HSE06+D3 gives a two-dimensional crystal of ZrOTe [P4/nmm, tetragonal] (2-layer) a calculated energy band gap of 1.40 eV.
HSE06 gives the (010) surface plane of Sc3Ta2NbC6 [C2/m, monoclinic] (4.8 Å slab) a calculated energy band gap of 0.00 eV.